| formula | system | theory | remark | E<sub>TS</sub> relative to the separated reactants [eV] | ΔE‡ (from the adsorbed state) [eV] | ΔE, separated reactants → adsorbed products [eV] |
|---|---|---|---|---|---|---|
| a-SiO<sub>2</sub> with an OH site density of 4.1 sites/nm² | reaction [C4H10O2Si]H* + RuO4 → [C4H10O2Si]ORuO2(OH)* at a full inhibitor layer of butyltrihydroxysilane (bound by Si(nBu)(OH)3 + H* → SiC4H11O2* + H2O; 2.8 per nm²), 1.45 nm² supercell | rev-vdW-DF2//r2SCAN+rVV10 | not checked against measurements; one patch of a glass that a learned potential made; the slab has a lower form | 0.78 | 1.10 | -0.56 |